Simulation summary

crystal & symmetry & system & functional & remark & result \\
\hline
Hf4Ni3P8 & No. 115 & Te atom occupying a P lattice site (site 3 of 4), Te doping level: 12.5% & PBEsol+DMFT & - & max. long-lived d moment (PM state) 0.058 μ_B; max. d-shell μ_inst 0.965 μ_B \\
Co2Fe2Mn3(11-20) surface & No. 160 & 6.0 Å thick & DFT (PBEsol) & doubtful & average nearest-neighbor distance ⟨dNN⟩ 2.368 Å; extent of the slab's atomic coordinates along the surface normal 5.008 Å; minimum nearest-neighbour distance 2.330 Å \\
Al12Si(001) surface & No. 204 & 3.8 Å thick & r2SCAN+D3(BJ) & doubtful & density of states within about 0.2 eV of the Fermi energy 0.593 states/eV per atom \\
Li2TeI6 & - & neutral Te vacancy in a sheet, 63-atom cell, from the pure elements & DFT (r2SCAN) & doubtful: it includes the strain energy of another functional's geometry & energy of formation 3.9 eV \\
MgO8Rh3Zn2 & No. 166 & neutral antisite Mg on the Rh sublattice, 28-atom host supercell & DFT (PBEsol) & - & density of states within about 0.4 eV of the Fermi energy 0.582 states/eV per atom \\
Ti2VMo5 & I4/mmm & neutral V vacancy, 32-atom cell, from the pure elements & PET-OMat-S (machine-learned potential) & - & energy of formation 3.7 eV \\
Co3Ir3MoW & No. 187 & neutral Ir vacancy, 24-atom simulation cell, with respect to the elemental phases & OFR2 & doubtful: it includes the strain energy of another functional's geometry & energy of formation 2.8 eV \\
CdPb2S3(100) surface & No. 71 & 8.0 Å thick & TPSS & doubtful: it includes the strain energy of another functional's geometry & surface energy γ 0.4 J m-2 \\
orthorhombic CaVO3 & Pnma & (100) surface, 8.0 Å film & DFT (r2SCAN) & - & magnetization M 0.2 Bohr magnetons per atom \\
Nb5Si3 & No. 69 & Ge atom occupying a Si lattice site (9-fold site), on 1 of 12 sublattice sites & r2SCAN+SOC & - & density of states within about 0.4 eV of the Fermi energy 0.392 states/eV per atom \\
Al8GeIr2 & No. 12 & Sn atom occupying an Al lattice site (15-fold site), Sn doping level: 6.25% & DFT (r2SCAN) & - & density of states within about 0.4 eV of the Fermi energy 0.206 states/eV per atom \\
Au6BaGe(11-20) surface & No. 166 & 10.2 Å thick & r2SCAN+D3(BJ)-ATM & - & density of states within about 0.2 eV of the Fermi energy 0.275 states/eV per atom \\
MgSnSr(010) surface & No. 62 & 4.9 Å thick & r2SCAN+rVV10 & doubtful: it includes the strain energy of another functional's geometry & surface energy γ 0.9 J m-2 \\
Al2C2TaZr3 & No. 8 & - & hybrid DFT (HSE06) & - & density of states within about 0.4 eV of the Fermi energy 0.276 states/eV per atom \\
Au2Ba4O8Sr & No. 139 & neutral interstitial Sr, 30-atom simulation cell, with respect to the elemental phases & r2SCAN+D4 & - & energy of formation 0.0 eV \\
C3Ge2Si4Sn & No. 44 & - & DFT (LDA) & - & density of states within about 0.2 eV of the Fermi energy 0.165 states/eV per atom \\
Mg2OS & No. 59 & As atom occupying a S lattice site, on 1 of 8 sublattice sites & PBEsol+D3(BJ) & - & net spin magnetisation per cell 0.998 μ_B; highest spin moment of any atom 0.272 μ_B \\
Al2As5In3 & No. 12 & - & hybrid DFT (HSE06) & - & density of states within about 0.4 eV of the Fermi energy 0.395 states/eV per atom \\
N2ScTi2(100) surface & No. 71 & 9.3 Å thick & DFT (r2SCAN) & - & average nearest-neighbor distance ⟨dNN⟩ 2.061 Å; extent of the slab's atomic coordinates along the surface normal 7.713 Å; minimum nearest-neighbour distance 1.962 Å \\
CoNiSnZr & No. 216 & Ir atom occupying a Co lattice site, on 1 of 8 sublattice sites & DFT (r2SCAN) & doubtful: a missing or small moment may come from starting with too little spin, or none & substitution energy E_sub -0.8 eV \\
Ag6GeO8S & No. 141 & Te atom occupying an Ag lattice site (5-fold site), on 1 of 12 sublattice sites & EV93 & - & net spin magnetisation per cell 1 μ_B; highest spin moment of any atom 0.255 μ_B \\
Cu2Mg(10-10) surface & No. 194 & 12.8 Å thick & MS-PBEl & - & work function Φ 3.7 eV \\
Ba2GaAsP & Pmmn & (100) surface, 8.6 Å film & rMS-RPBEl & - & calculated energy band gap 1.1 eV \\
C5Si4Ti & No. 8 & neutral antisite C on the Si sublattice (site 4 of 4), 30-atom host supercell & DFT (PBEsol) & - & calculated largest energy gap near the Fermi level 1.225 eV; calculated ε(lowest unoccupied) − ε(highest occupied) 1.225 eV \\